Crystal; Symmetry; Functional; Result
calcium silver tin sulfide CaAgSn2S4; P2/m; r²SCAN; "interband ε2 at 0.5 eV 7.5; interband ε2 at 0.75 eV 11; interband ε2 at 1 eV 5.6; interband ε2 at 1.25 eV 0.40; interband ε2 at 1.5 eV 0.85; interband ε2 at 2 eV 6.8"
intermetallic ZrGa2; I41/amd; r²SCAN; "interband ε2 at 3 eV 18; interband ε2 at 5 eV 12"
SrCu2Ga2Al; Cmcm; r²SCAN; "interband ε2 at 0.5 eV 46; interband ε2 at 0.75 eV 21; interband ε2 at 1 eV 32; interband ε2 at 1.25 eV 39; interband ε2 at 1.5 eV 31; interband ε2 at 2 eV 27"
intermetallic Sc2Pt; P-62m; r²SCAN; "interband ε2 at 3 eV 10; interband ε2 at 5 eV 11"
Zr6ON2; Pnnm; r²SCAN; "interband ε2 at 3 eV 12; interband ε2 at 5 eV 7.7"
scandium nickel boride Sc4NiB14; P4/mnc; r²SCAN; "interband ε2 at 0.5 eV 78; interband ε2 at 0.75 eV 36; interband ε2 at 1 eV 22; interband ε2 at 1.25 eV 17; interband ε2 at 1.5 eV 17; interband ε2 at 2 eV 15"
intermetallic Sr4MgIn2; R-3m; r²SCAN; "interband ε2 at 3 eV 5.9; interband ε2 at 5 eV 3.1"
Zr2AgAl2; P4/mbm; r²SCAN; "interband ε2 at 3 eV 11; interband ε2 at 5 eV 8.4"
CuGe3P4; Pmn21; r²SCAN; "interband ε2 at 0.5 eV 6.7; interband ε2 at 0.75 eV 6.6; interband ε2 at 1 eV 6.7; interband ε2 at 1.25 eV 3.4; interband ε2 at 1.5 eV 3.0; interband ε2 at 2 eV 8.3"
calcium copper nitride Ca8CuN2; C2/m; r²SCAN; "interband ε2 at 0.5 eV 45; interband ε2 at 0.75 eV 27; interband ε2 at 1 eV 16; interband ε2 at 1.25 eV 10; interband ε2 at 1.5 eV 7.2; interband ε2 at 2 eV 5.0"
Sc4GaTe2Se; P2/m; r²SCAN; "interband ε2 at 0.5 eV 12; interband ε2 at 0.75 eV 16; interband ε2 at 1 eV 18; interband ε2 at 1.25 eV 16; interband ε2 at 1.5 eV 14; interband ε2 at 2 eV 9.5"
FeRhPdCu; F-43m; r²SCAN; "interband ε2 at 3 eV 16; interband ε2 at 5 eV 6.3"
zirconium silver carbide Zr2AgC; R-3m; r²SCAN; "interband ε2 at 3 eV 11; interband ε2 at 5 eV 8.6"
YFeBC; P4/nmm; r²SCAN; "interband ε2 at 0.5 eV 31; interband ε2 at 0.75 eV 19; interband ε2 at 1 eV 18; interband ε2 at 1.25 eV 16; interband ε2 at 1.5 eV 13; interband ε2 at 2 eV 15"
Ba5Ga5As; P-6m2; r²SCAN; "interband ε2 at 3 eV 15; interband ε2 at 5 eV 4.6"
intermetallic MgInGaSn; F-43m; r²SCAN; "interband ε2 at 0.5 eV 95; interband ε2 at 0.75 eV 333; interband ε2 at 1 eV 144; interband ε2 at 1.25 eV 76; interband ε2 at 1.5 eV 43; interband ε2 at 2 eV 17"
Hf3GeP2; Immm; r²SCAN; "interband ε2 at 3 eV 14; interband ε2 at 5 eV 11"
magnesium gallium aluminum germanide MgGaAlGe; Pm; r²SCAN; "interband ε2 at 0.5 eV 33; interband ε2 at 0.75 eV 36; interband ε2 at 1 eV 33; interband ε2 at 1.25 eV 57; interband ε2 at 1.5 eV 57; interband ε2 at 2 eV 53"
intermetallic Y2RuRh; P4/mmm; r²SCAN; "interband ε2 at 3 eV 9.7; interband ε2 at 5 eV 8.9"
Mg14AlSi; P-6m2; r²SCAN; "interband ε2 at 0.5 eV 178; interband ε2 at 0.75 eV 105; interband ε2 at 1 eV 77; interband ε2 at 1.25 eV 53; interband ε2 at 1.5 eV 38; interband ε2 at 2 eV 16"
yttrium iridium silicide Y3Ir7Si4; C2/m; r²SCAN; "interband ε2 at 0.5 eV 62; interband ε2 at 0.75 eV 43; interband ε2 at 1 eV 34; interband ε2 at 1.25 eV 29; interband ε2 at 1.5 eV 27; interband ε2 at 2 eV 20"
barium platinum sulfide Ba2PtS3; Immm; r2SCAN+rVV10; "interband ε2 at 3 eV 2.4; interband ε2 at 5 eV 6.1"
YNiSiC; P4/nmm; r²SCAN; "interband ε2 at 3 eV 8.2; interband ε2 at 5 eV 6.7"
Cu6Zn8Si; R-3; r²SCAN; "interband ε2 at 0.5 eV 140; interband ε2 at 0.75 eV 46; interband ε2 at 1 eV 27; interband ε2 at 1.25 eV 24; interband ε2 at 1.5 eV 21; interband ε2 at 2 eV 17"
intermetallic Fe2TaGa; Fm-3m; r²SCAN; "interband ε2 at 3 eV 22; interband ε2 at 5 eV 11"
Y4Cu3Ga; R-3m; r²SCAN; "interband ε2 at 0.5 eV 64; interband ε2 at 0.75 eV 37; interband ε2 at 1 eV 22; interband ε2 at 1.25 eV 16; interband ε2 at 1.5 eV 12; interband ε2 at 2 eV 12"
ordered In1.5Ga3.5Sn; P2/m; r²SCAN; "interband ε2 at 0.5 eV 197; interband ε2 at 0.75 eV 121; interband ε2 at 1 eV 76; interband ε2 at 1.25 eV 51; interband ε2 at 1.5 eV 36; interband ε2 at 2 eV 23"
L10 MnGa; P4/mmm; r²SCAN; "interband ε2 at 3 eV 16; interband ε2 at 5 eV 8.6"
intermetallic Rh3Zn2In2; C2/m; r²SCAN; "interband ε2 at 3 eV 9.8; interband ε2 at 5 eV 9.2"
intermetallic Sr3Cu4Au2; C2/m; r²SCAN; "interband ε2 at 0.5 eV 40; interband ε2 at 0.75 eV 20; interband ε2 at 1 eV 9.2; interband ε2 at 1.25 eV 9.7; interband ε2 at 1.5 eV 14; interband ε2 at 2 eV 9.8"
intermetallic Ce2Tc3Cu; C2/m; r²SCAN; "interband ε2 at 3 eV 22; interband ε2 at 5 eV 9.8"
FrPbSn; P4/nmm; r²SCAN; "interband ε2 at 3 eV 17; interband ε2 at 5 eV 3.4"